{"formula": "decomposition of adsorbed SiI3N(C(CH3)(NCH(CH3)2))(CH(CH3)2) to adsorbed SiI2N(C(CH3)(NCH(CH3)2))(CH(CH3)2) and an adsorbed iodine atom on the Co/Si-terminated (100) surface of CoSi", "xc": "r2SCAN+rVV10//rev-vdW-DF2", "remark": "the same calculation in rev-vdW-DF2 missed its lab check; an adsorbate has partly split; a lower, chelated state may have been missed; only an estimate, as no saddle converged; the slab's lower magnetic state isn't used", "activation barrier from the adsorbed reactant [eV]": 0.10}
{"formula": "HCN* ⟶ CH* + N* at the Si-terminated (011) facet of PtSi (lattice constants b < a < c)", "xc": "optB88-vdW//rev-vdW-DF2", "remark": "the same calculation in rev-vdW-DF2 missed its lab check; the surface itself rearranges; a much lower path may exist", "activation barrier from the adsorbed reactant [eV]": 1.91, "energy of the transition state relative to the gas-phase reactant [eV]": 0.76}
{"formula": "the reaction CH3C(C)CH3* → CH3C(C)CH2* + H* on Mo(110)", "xc": "r2SCAN+rVV10//rev-vdW-DF2", "remark": "the same calculation in rev-vdW-DF2 missed its lab check", "activation barrier from the adsorbed reactant [eV]": 0.37}
{"formula": "reaction cyclo[CH2CH2CH2CH2CH2CH2]* → cyclo[CH2CH2CH2CH2CH2CH]* + H* on Si-terminated TiSi(210) (axes b < c < a)", "xc": "r2SCAN+rVV10//rev-vdW-DF2", "remark": "the same calculation in rev-vdW-DF2 missed its lab check", "activation barrier from the adsorbed reactant [eV]": 1.23, "energy of the transition state relative to the gas-phase reactant [eV]": 0.60}
{"formula": "the reaction chd* → cyclo[CH2CHCHCHCHCH]* + H* on Al-terminated γ-TiAl(110)", "case": "chd: 1,3-cyclohexadiene", "xc": "RPBE//rev-vdW-DF2", "remark": "the reactant is unbound in this method, so this means little", "activation barrier from the adsorbed reactant [eV]": 1.02}
{"formula": "reaction Al(N(CH3)2)2(Cp)* → Al(N(CH3)2)(Cp)* + N(CH3)2* on Al-terminated θ-CuAl2(001)", "xc": "rev-vdW-DF2", "remark": "this method missed its lab check", "activation barrier from the adsorbed reactant [eV]": 0.65, "energy of the transition state relative to the gas-phase reactant [eV]": -1.96}
{"formula": "loss of one Br atom from adsorbed SiBr2Cl2 to the surface, forming SiBrCl2* and Br*, on Si-terminated Mo5Si3(110)", "xc": "optB88-vdW//rev-vdW-DF2", "remark": "the same calculation in rev-vdW-DF2 missed its lab check; DFT didn't follow the whole path", "activation barrier from the adsorbed reactant [eV]": 0.35, "energy of the transition state relative to the gas-phase reactant [eV]": -0.24}
{"formula": "reaction SiClN(CH3)2* → SiN(CH3)2* + Cl* on Si-terminated ZrSi2(021) (axes c < a < b)", "xc": "RPBE//rev-vdW-DF2", "remark": "the barrier may be too low, as DFT didn't follow the whole path", "activation barrier from the adsorbed reactant [eV]": 0.02}
{"formula": "surface reaction BN(C(CH3)(NCH3))(CH3)(ads) → Me-amd(ads) + B(ads) on Ru(10-15)", "case": "Me-amd: N,N'-dimethylacetamidinate", "xc": "rev-vdW-DF2", "remark": "this method missed its lab check", "activation barrier from the adsorbed reactant [eV]": 0.87}
{"formula": "the reaction CC(O)CHC(C)O* → CC(O)CHCO* + C* on Rh(211)", "xc": "r2SCAN+rVV10//rev-vdW-DF2", "remark": "the same calculation in rev-vdW-DF2 missed its lab check; a much lower path may exist; the slab's lower magnetic state isn't used", "activation barrier from the adsorbed reactant [eV]": 1.69}
{"formula": "reaction Rh(Me-amd)* → Rh(CH3NC(CH2)NCH3)* + H* on Si-terminated MnP-type RhSi(011) (axes b < a < c)", "case": "Me-amd: N,N'-dimethylacetamidinate", "xc": "RPBE//rev-vdW-DF2", "activation barrier from the adsorbed reactant [eV]": 1.62}
{"formula": "loss of one I atom from adsorbed AlFI2 to the surface, forming AlFI* and I*, on Al-terminated Al3Ta(110)", "xc": "r2SCAN+rVV10//rev-vdW-DF2", "remark": "the same calculation in rev-vdW-DF2 missed its lab check", "activation barrier from the adsorbed reactant [eV]": 0.56, "energy of the transition state relative to the gas-phase reactant [eV]": -2.29}
{"formula": "decomposition of chemisorbed or physisorbed Rh(C2H5)Cl2 to surface-bound Rh(C2H4)Cl2 and H on Al/Rh-terminated RhAl(110)", "xc": "r2SCAN+rVV10//rev-vdW-DF2", "remark": "the same calculation in rev-vdW-DF2 missed its lab check", "activation barrier from the adsorbed reactant [eV]": 0.91}
{"formula": "the reaction CHNH2* → NH2* + CH* on Mo/N-terminated β-Mo2N(001)", "xc": "r2SCAN+rVV10//rev-vdW-DF2", "remark": "the same calculation in rev-vdW-DF2 missed its lab check", "activation barrier from the adsorbed reactant [eV]": 0.54}
{"formula": "dissociation of adsorbed NbI into adsorbed Nb and I on Si-terminated NbSi2(10-12)", "xc": "rev-vdW-DF2", "remark": "this method missed its lab check", "activation barrier from the adsorbed reactant [eV]": 0.78}
{"formula": "dissociation of adsorbed Al(N(CH3)2)2Cl into adsorbed Al(N(CH3)2)Cl and N(CH3)2 on Al-terminated Al3Ti(110)", "xc": "RPBE//rev-vdW-DF2", "activation barrier from the adsorbed reactant [eV]": 0.85, "energy of the transition state relative to the gas-phase reactant [eV]": -0.46}
{"formula": "the reaction SiH2N(C(CH3)(NCH(CH3)2))(CH(CH3)2)* → SiHN(C(CH3)(NCH(CH3)2))(CH(CH3)2)* + H* on Ni/Si-terminated NiSi(010) (axes b < a < c)", "xc": "optB88-vdW//rev-vdW-DF2", "remark": "the same calculation in rev-vdW-DF2 missed its lab check", "activation barrier from the adsorbed reactant [eV]": 0.42}
{"formula": "loss of the CH3NC(CH3)NCH2 ligand from Ni(CH3NC(CH3)NCH2)* to the Ni(111) surface, leaving Ni*", "xc": "rev-vdW-DF2", "remark": "this method missed its lab check", "activation barrier from the adsorbed reactant [eV]": 0.39}
{"formula": "elementary step CH3CH2CHCH2* + * → CH3CHCHCH2* + H* on Ir(211)", "xc": "rev-vdW-DF2", "remark": "this method missed its lab check", "activation barrier from the adsorbed reactant [eV]": 0.12, "energy of the transition state relative to the gas-phase reactant [eV]": -2.00}
{"formula": "loss of one H atom from adsorbed SiHF2 to the surface, forming SiF2* and H*, on Si-terminated CoSi2(111)", "xc": "optB88-vdW//rev-vdW-DF2", "remark": "the same calculation in rev-vdW-DF2 missed its lab check", "activation barrier from the adsorbed reactant [eV]": 0.38}
{"formula": "Al(N(CH3)2)2Cl(ad) → Al(N(CH3)2)Cl(ad) + N(CH3)2(ad) on Al3Sc(111) (Al/Sc-terminated)", "xc": "RPBE//rev-vdW-DF2", "activation barrier from the adsorbed reactant [eV]": 0.74, "energy of the transition state relative to the gas-phase reactant [eV]": 0.16}
{"formula": "CH3I(ads) → CH3(ads) + I(ads) on Ni-terminated δ-Ni2Si(100) (axes b < a < c)", "xc": "rev-vdW-DF2", "remark": "this method missed its lab check", "activation barrier from the adsorbed reactant [eV]": 0.51, "energy of the transition state relative to the gas-phase reactant [eV]": -0.64}
{"formula": "decomposition of chemisorbed or physisorbed CH3CHCH to surface-bound CH3CHC and H on Al/Co-terminated CoAl(110)", "xc": "rev-vdW-DF2", "remark": "this method missed its lab check", "activation barrier from the adsorbed reactant [eV]": 0.35}
{"formula": "reaction HMe-amd* → Me-amd* + H* on Cu(111)", "case": "HMe-amd: N,N'-dimethylacetamidine, Me-amd: N,N'-dimethylacetamidinate", "xc": "rev-vdW-DF2", "remark": "this method missed its lab check", "activation barrier from the adsorbed reactant [eV]": 0.82, "energy of the transition state relative to the gas-phase reactant [eV]": -0.18}